Calculated properties

•As≡Ga3 dangling bond with an added Cl, near the interface of HfO₂ on GaAs(110), depth 1.1 Å in GaAs, interface 2 = lower (110) GaAs face meeting HfO₂; HISS (remark: one site in one model; shallow levels aren't counted; a lower structure may be missing; the passivant doesn't stay bonded at the defect; the defect moves or rebonds away from this site; its depth differs with its charge); charge state with minimum formation energy at the GaAs VBM: -1 e; stable charge state at the CBM of GaAs: -2 e
a-In–Ga–Zn–O with cation ratio In:Ga:Zn = 2:3:1, Ga atom (bonded to 5 O; 3.47 Å from the defect) at interstitial H (charge +1; as a hydroxyl; nearest metals Ga at 2.6 Å, Ga at 2.6 Å, In at 2.7 Å, Zn at 2.8 Å and Ga at 2.8 Å); r2SCAN (remark: not checked against measurements; a learned potential made the glass; includes a lasting rearrangement of the glass; without the cell's charged background, about 0.2 eV higher per unit of positive charge; with the core hole its sign may differ); initial-state Ga 1s binding energy relative to the average for gallium in the defect-free film: -0.23 eV; Ga 1s BE shift (initial state only, same atom, defective minus pristine): -0.08 eV
C replacing O near the interface of an amorphous HfO₂ layer on amorphous In₂O₃, 2.3 Å into the a-In₂O₃ from interface 1; r2SCAN (remark: one site in one model; one charge is only metastable; includes a wider rearrangement of the stack; an unsure charge correction; the same calculation in HSE06 missed its lab check); +6/+4 CTL referenced to the VBM of amorphous In₂O₃: 2.70 eV
amorphous indium gallium oxide with an atomic In:Ga ratio of 1:2, O atom (of a hydroxyl; neighbours Ga at 1.89 Å (which has 5 O), In at 2.22 Å (6 O); H at 0.995 Å; 0.99 Å from the defect) at interstitial H (charge +1; as a hydroxyl; nearest metals Ga at 2.4 Å, Ga at 2.5 Å, In at 2.6 Å, In at 2.9 Å and In at 3.1 Å), broadening width 1 eV, energies corrected to reproduce the experimental peak in ZnO; r²SCAN with a full core hole (remark: such values missed their lab check; a learned potential made the glass); rising-edge energy at 0.25 Mb in the O K-edge absorption spectrum: 533.34 eV; O K-edge XAS intensity-weighted average energy (IWAE, 528–548 eV): 539.73 eV; position of the 1st of 2 absorption peaks at the O K edge: 536.8 eV; energy of the 2nd of 2 maxima in the oxygen K-edge X-ray absorption spectrum: 539.7 eV
m-zirconia, N–Ta complex (N(O)–Ta(Zr)), charge -1, spin 1/2, on the O site with 4 Zr at a mean 2.21 Å, about C1 symmetry, nucleus: Zr with 6 O at 2.07 to 2.32 Å and 1 N at 2.19 Å, 3.26 Å from the atom with the most spin; DD-PBE0 on HSE06 geometries; N↑ − N↓ in the atom's Voronoi cell: 0.061 electrons
a-VSi₂, melt-quench structure, spins initialised parallel; PBEsol (remark: not fully relaxed; a learned potential made the glass); mean on-site moment magnitude: 0.00 μ_B; maximum atomic magnetic moment magnitude: 0.03 μ_B
a-In–Ga–Zn–O with cation ratio In:Ga:Zn = 10:1:1, Zn atom (neighbours O at 1.96, 2.04, 2.08, 2.22 and 2.26 Å; nearest metal In at 2.99 Å; 1.74 Å from the defect) at an O vacancy (charge +2; the missing O was bonded to 2 In and 1 Zn; nearest metals Zn at 1.7 Å, In at 2.5 Å, In at 2.6 Å, In at 3.4 Å and In at 3.5 Å); r2SCAN (remark: such values missed their lab check; a learned potential made the glass); ⁶⁷Zn quadrupolar coupling constant C_Q: 22.4 MHz; EFG tensor asymmetry: 0.72
BN (F-43m), Cr on B's site, net spin 2 μB at charge +1 and 3 μB at charge 0; r2SCAN (remark: such values missed their lab check); reorganization energy in charge state +1, from the optimized geometry of charge state 0: 0.61 eV; electron–phonon coupling strength (Huang–Rhys factor) in charge state +1, from the geometry of charge state 0: 8.7; effective vibrational energy ħΩ of the charge +1 state along the +1/0 configuration coordinate: 59 meV; reorganization energy in charge state 0, from the optimized geometry of charge state +1: 0.60 eV; electron–phonon coupling strength (Huang–Rhys factor) in charge state 0, from the geometry of charge state +1: 8.3; effective vibrational energy ħΩ of the charge 0 state along the +1/0 configuration coordinate: 61 meV
oxygen vacancy (V_O) close to the interface of arsenic-terminated In₀.₅Ga₀.₅As(001) with Al₂O₃, 1.8 Å into the amorphous Al2O3 from interface 1, the upper As-terminated (001) face of In0.5Ga0.5As against Al2O3, total charge +2, reaction: H in the O vacancy + H on a nearby anion → the vacancy + H2; r2SCAN (remark: one path at one site in one model; the H2 is bound to the site; the reactants have a lower arrangement; only H's modes are counted, with one too many at the saddle; not checked against measurements); forward-barrier shift from zero-point motion with hydrogen: -0.098 eV; zero-point energy contribution to the forward reaction barrier for deuterium: -0.069 eV; zero-point energy correction to the reverse barrier for hydrogen: -0.010 eV; zero-point energy correction to the reverse barrier for deuterium: -0.007 eV; zero-point vibrational energy (ZPVE) correction to the energy of reaction, with H: -0.088 eV; ΔE_ZPE (reaction, D): -0.062 eV
Al vacancy near the interface of pseudomorphic Al₀.₂₅Ga₀.₇₅N on GaN(0001), 1.0 Å from interface 2 into the Al₀.₂₅Ga₀.₇₅N facing the N-polar (0001̄) face of GaN, bonded to 4 N; HSE06 (remark: one site in one model; this method missed its lab check); Fermi-contact term A_iso for N-14, atom of highest spin density, q = 0: 12.7 MHz
Si on Hf's site near the interface of monoclinic HfO2(001) on amorphous SiO2, interface 2, 0.4 Å deep in monoclinic HfO₂, 7 bonds to O; HSE06 (remark: one site in one model; includes a wider rearrangement of the stack; not converged with the cell's size; this method missed its lab check); effective correlation energy U_eff at charge state -1: -0.35 eV
surface reaction CH₂CCHNCH₂* → CH₂CCHNCH* + H* over θ-CuAl₂(101) (Al/Cu termination); RPBE//rev-vdW-DF2 (remark: not checked against measurements); Δ_rE for separately adsorbed species: 0.49 eV